DFT results

| crystal | symmetry | method | result |
|---|---|---|---|
| tetragonal ordered Ni3Sn0.25Ge0.75 | P4/mmm | r2SCAN meta-GGA | average atomic basin volume of nickel from Bader analysis 10.9 Å³; average atomic basin volume of tin from Bader analysis 14.4 Å³; average atomic basin volume of germanium from Bader analysis 12.4 Å³ |
| trigonal AgTaF6 (silver tantalum fluoride) | P-31c | r2SCAN meta-GGA | average atomic basin volume of silver from Bader analysis 20.8 Å³; average atomic basin volume of tantalum from Bader analysis 8.7 Å³; average atomic basin volume of fluorine from Bader analysis 16.2 Å³ |
| orthorhombic AgSc(SeO3)2 | Pnma | r2SCAN meta-GGA | average atomic basin volume of silver from Bader analysis 20.4 Å³; average atomic basin volume of scandium from Bader analysis 8.4 Å³; average atomic basin volume of selenium from Bader analysis 15.2 Å³; average atomic basin volume of oxygen from Bader analysis 14.1 Å³ |
| hexagonal Y7Pd3 intermetallic | P6_3mc | r2SCAN meta-GGA | average atomic basin volume of yttrium from Bader analysis 22.8 Å³; average atomic basin volume of palladium from Bader analysis 37.3 Å³ |